Simulation summary

crystal & case & theory & remark & result \\
\hline
the reaction SiCl* + H* → HCl* + Si* on Rh(100) & - & r2SCAN+rVV10//rev-vdW-DF2 & the same calculation in rev-vdW-DF2 missed its lab check; the path's real top is probably higher; probably too high; only an estimate, as no saddle converged; a reactant or product has no intact minimum & reaction barrier referenced to the separately adsorbed reactants 2.03 eV \\
reaction AlCl3* → AlCl2* + Cl* on Al-terminated Al3Ta(110) precovered with 8.6 CH3 per nm² & 1.4 nm² surface supercell & r2SCAN+rVV10//rev-vdW-DF2 & the same calculation in rev-vdW-DF2 missed its lab check on clean surfaces' barriers; the layer has a lower arrangement that the search missed; no saddle was found on the path; it binds differently on the clean surface & gas-referenced peak energy of the proposed pathway relative to that on the bare surface 2.43 eV \\
interstitial H near the interface of Hf0.5Zr0.5O2/SiO2 on Si(001) & 3.1 Å into the amorphous Hf0.5Zr0.5O2 from interface 2, the first interface of SiO2 with Hf0.5Zr0.5O2, bonded to 1 O at charge +1, bonded to 2 Hf + 1 Zr at charge -1, Fermi level at the VBM of Si, against H2 molecules & HISS & one site in one model; the H stays a proton, with its electrons on the stack's own atoms; not checked against measurements & formation energy (q = 0) 0.69 eV \\
non-crystalline In–Ga–Zn oxide with [In]:[Ga]:[Zn] = 4:1:1 & In atom (bonded to 6 O; 2.92 Å from the defect) at an O vacancy with one H 2.6 Å away (charge -1; as H on metal; the missing O was bonded to 3 In and 1 Zn; the metals nearest to the vacant site are Ga at 1.7 Å, In at 1.7 Å, In at 2.5 Å, In at 2.9 Å and Zn at 3.2 Å) & LAK on r2SCAN geometries & such values missed their lab check, which had only other elements; a learned potential made the glass; metals trap two of the electrons, and in HSE06 such forms are almost never as stable as charge +1 & ¹¹⁵In nuclear quadrupole coupling constant (C_Q) 86 MHz \\